Simulation summary

Task: estimate the DD-PBE0 on HSE06 geometries result for the Zr–Ca complex (Zr_{Al}–Ca_{Al}) in corundum (aluminium oxide) (charge +1, spin 1/2, about C1 symmetry, nucleus: Al with 6 O at 1.79 to 2.19 Å, 2.19 Å from the atom with the most spin) (remark: the isotropic part lacks core polarization).
Answer: isotropic ²⁷Al hyperfine coupling a -25.2 MHz and axial ²⁷Al hyperfine coupling b (A∥ = a + 2b) 0.56 MHz

Q: What does PBEsol on HSE06 geometries give for the N–B complex (N_{i}–B_{Al}) in wurtzite aluminum nitride (charge +2, spin 1/2, about Cs symmetry, nucleus: Al with 4 N at 1.85 to 1.94 Å, 2.74 Å from the atom with the most spin, mean of 2 alike) (remark: the isotropic part lacks core polarization)?
A: The isotropic ²⁷Al hyperfine coupling a is 44.0 MHz and the axial ²⁷Al hyperfine coupling b (A∥ = a + 2b) is 4.13 MHz.